Calculated properties

Crystal	Case	Functional	Remark	Result
Ta at the (20-21)[1-210] symmetric tilt grain boundary in hcp Ru	one solute atom per 0.72 nm²	DFT (PBEsol)	only its sign in r2SCAN was checked against measurements	Rice-Wang change in the work of separation per solute atom (negative if embrittling) (solute at its most stable site on either fracture surface) 0.14 eV
Cu on the Ru site at the coincidence interface between RuAl(110) and N-terminated TiN(111)	one solute atom per 1.64 nm², matched at 13:21 surface cells, rotated by 11.3°, TiN strained by 1.7% and -1.2%	RPBE	the same calculation in r2SCAN missed its lab check; an idealized interface, with no sites tried inside the TiN	Rice-Wang change in the work of separation per solute atom (negative if embrittling) (solute on the RuAl fracture surface) -0.12 eV